DFT results

At the HSE06 level, rhombohedral Sr3CuZnP3 (strontium copper zinc phosphide) (R3) shows a computed band gap of 0.67 eV.